monoclinic CuSnO2 (space group C2/m) | optB88-vdW (remark: doubtful: the run may have ended in a false, metastable or unconverged electronic or spin state) | volume: 17.7 Å3/atom
orthorhombic Cd2ZnSSe2 (space group Cmc21) | PET-MAD-S 1.6 (machine-learned potential) | volume: 25.4 Å3/atom